Computed values

Within HSE06, Cd3MgS6Zn2 (P3m1, #156) (-2% biaxial strain in the (11-20) plane) is found to have a mean atomic volume of 22.7 Å³/atom. Within optB88-vdW, Pb2Po2S3Sb2 (P-3m1, #164) is found to have a mean atomic volume of 29.6 Å³/atom. MnCo3 (P63/mmc) (-2% biaxial strain in the (0001) plane) was studied in PBEsol, where its mean atomic volume equals 9.7 Å³/atom. B4P2NSb (P3m1) was studied in r2SCAN, where its mean atomic volume equals 11.9 Å³/atom. Within PBEsol, LuNi3Si2 (P6/mmm) is found to have a mean atomic volume of 13.3 Å³/atom. Within r2SCAN, AgGa2InSc4 (R-3m, #166) is found to have a mean atomic volume of 20.1 Å³/atom. AlGaZn2 (C2/m, #12) (+1.2% biaxial strain in the (001) plane) was studied in HSE06, where its mean atomic volume equals 16.5 Å³/atom. O6PtSc2Sn (R3, #146) was studied in r2SCAN, where its mean atomic volume equals 12.2 Å³/atom.